Calculated properties

Q: What does r2SCAN on HSE06 geometries give for Sn on Mg's site in MgO (Fm-3m) (charge +1, spin 1/2, about Oh symmetry) (remark: this charge is never the stable one)?
A: The net spin on all the Mg atoms is 0.07 electrons, the net spin on all the O atoms is 0.60 electrons and the net spin on all the Sn atoms is 0.33 electrons.

Task: estimate the PBEsol result for Ni substituting for W at the (114)[1-10] symmetric tilt grain boundary in C11b WSi2 (one solute atom per 0.82 nm²) (remark: not checked against measurements).
Answer: Rice-Wang change in the work of separation per solute atom (negative if embrittling) (solute at its most stable site on either fracture surface) -0.72 eV

Q: What does HSE06-D3(BJ)//r2SCAN+rVV10 give for the etch step *TiF2 + HCl(g) → *TiF2-Cl + H (on 1 O) (HCl splitting its H-Cl bond) on fluorinated anatase TiO2(101), with 5.2 terminal F and 5.2 bridging F per nm² (1.16 nm² cell)?
A: The theoretical gap of the thin slab with its surface states (before the step) is 4.07 eV, the highest occupied level of the slab (before the step, relative to vacuum) is -10.55 eV, the lowest unoccupied level of the slab (before the step, relative to vacuum) is -6.48 eV, the theoretical gap of the thin slab with its surface states (at the transition state) is 2.96 eV and the theoretical gap of the thin slab with its surface states (with the products adsorbed) is 2.89 eV.

Q: What does PBEsol on rescaled r2SCAN geometries give for an unsupported (110) film with a thickness of 1.6 nm, made of Ta2Si (ditantalum silicide) (I4/mcm) (atomic layers: 15, termination: Ta on Si (both surfaces), as-cut outer layer spacing: 0.75 Å)?
A: The density of states at the Fermi level is 0.750 states/(eV atom).